{"compound": "a-SiO2 with an OH site density of 4.1 sites/nm²", "system": "(benzene)(1,3-cyclohexadiene)ruthenium adsorbed, lateral cell area: 1.45 nm²", "method": "rev-vdW-DF2//r2SCAN+rVV10", "remark": "not checked against measurements; one patch of a glass that a learned potential made; the slab has a lower form", "energy change on adsorption of the intact molecule (negative if bound) [eV]": -0.96}